DFT results

r2SCAN predicts that the (010) surface of Rb2TiF5 in Immm (12.6 Å film) has a density of states within about 0.2 eV of the Fermi level of 0.145 states/eV per atom, a spin polarisation near the Fermi level of 100 % and a largest spin moment on one atom of 0.857 μB.
HSE06 predicts that the (001) surface of Sn2HgBi2 in P-1 (11.5 Å film) has a density of states within about 0.2 eV of the Fermi level of 0.480 states/eV per atom.
HSE06 predicts that Pt(1 1 0) surface in I4/mmm (slab thickness = 21.3 Å) has a density of states within about 0.2 eV of the Fermi level of 0.931 states/eV per atom.
r2SCAN predicts that BaRuRhP2 in I-4m2 has a density of states within about 0.2 eV of the Fermi level of 0.332 states/eV per atom.
r2SCAN gives BaAg2Ge2(1 0 0) surface in I4/mmm (slab thickness = 9.1 Å) a density of states within about 0.2 eV of the Fermi level of 0.418 states/eV per atom.
r²SCAN+D3(BJ) gives Pd7Al3 in C2/m a density of states within about 0.2 eV of the Fermi level of 0.286 states/eV per atom.
HSE06 gives RhNi4(1 1 0) surface in I4/m (slab thickness = 11.9 Å) (remark: doubtful: the cells may be in different spin or electronic states, so their differences needn't come from the stated change) a density of states within about 0.2 eV of the Fermi level of 0.261 states/eV per atom, a spin polarisation near the Fermi level of -14.85 % and a largest spin moment on one atom of 1.126 μB.
BLYP predicts that MgMnAu2 in P4/mmm has a density of states within about 0.2 eV of the Fermi level of 0.426 states/eV per atom, a mean Fermi velocity of 7.387 10⁵ m/s, a spin polarisation near the Fermi level of -31.65 % and a largest spin moment on one atom of 3.823 μB.
HSE06 gives Au3In4Sn2(1 0 0) surface in I-4m2 (slab thickness = 7.0 Å) (remark: doubtful) a density of states within about 0.2 eV of the Fermi level of 0.427 states/eV per atom.
HISS gives V3Ga2(1 0 0) surface in P4/mbm (slab thickness = 13.0 Å) a density of states within about 0.2 eV of the Fermi level of 0.460 states/eV per atom.
vdW-DF2 gives La2ZnIn(1 1 0) surface in P4/mmm (slab thickness = 8.0 Å) a density of states within about 0.2 eV of the Fermi level of 1.109 states/eV per atom.
vdW-DF3-opt1 gives AgF(10-10) surface in P63/mmc (slab thickness = 13.2 Å) a density of states within about 0.2 eV of the Fermi level of 0.160 states/eV per atom.